First-principles data

PBEsol predicts that Si: silicon with 2 C, 1 Ge and 1 H added, and 1 Si removed, in charge state −1, structure 1e8a7c has an energy from the start of -0.55 eV.
r²SCAN predicts that HfO2: monoclinic HfO2 with 3 H added, in charge state +1, structure ceb33f has an energy from the start of -0.83 eV.